Simulation summary

Within ωB97M-V/SMD//B3LYP-D4, the transition state in the aqueous cleavage of the Si-C bond of Si(OH)3-CH3 (a cluster model of a low-k organosilicate) by water (1 further explicit water, in pure water, direct path with no adduct; at this point: Si-O forms, Si-C breaks and H transfer) is found to have a Wiberg bond order between the central Si and the leaving C of 0.37, an IAO atomic charge at the Si centre of 1.87 e, an IAO atomic charge on the departing C atom of -0.96 e and a Wiberg index of the developing Si···O bond of 0.52.
Within ωB97M-V/SMD//B3LYP-D4, the first intermediate in the aqueous cleavage of the Si-C bond of SiF3-CH2F (a cluster model of a low-k film, as made or after a plasma) by F⁻ (3 further explicit waters, etchant at 1 mol/L, associative path; at this point: adduct) is found to have a Wiberg bond order between the central Si and the leaving C of 0.73, an IAO atomic charge at the Si centre of 1.95 e and an IAO atomic charge on the departing C atom of -0.40 e.